Calculated properties

According to mBEEF, substitutional tungsten on the scandium site (W(Sc)) (8-fold site) in InZn2Sc3 [P4/mmm] (1 out of 12) (remark: doubtful: it includes the strain energy of another functional's geometry) has an energy of substitution of 2.44 eV.
According to DFT (PBEsol), InAl5As6 [P31m] has a mean atomic volume of 23.6 Å^3/atom.